Simulation summary

r2SCAN+rVV10 predicts that the reaction O-H* + LaCp3 → O-La(C5H5)2* + CpH (LaCp3 = tris(cyclopentadienyl)lanthanum) on amorphous SiO2 surface with an OH density of 4.1 nm⁻² (simulation cell cross-section 1.45 nm²) (remark: this method missed its lab check on barriers; one patch of a glass that a learned potential made; the slab has a lower form) has an activation barrier from the adsorbed state of 0.62 eV and a transition-state energy relative to the separated reactants of -0.89 eV.